DFT results

crystal & symmetry & functional & single-crystal elastic constant C44 [GPa] & ν_VRH & v_L (polycrystal) [km/s] & transverse sound velocity v_t of the polycrystalline aggregate [km/s] & Debye temperature derived from elastic moduli [K] \\
\hline
HfZr₃Ga₄Sb₄ & I4mm & PET-MAD-S 1.6 (machine-learned potential) & 42.80 & 0.266 & 4.265 & 2.409 & 286.8 \\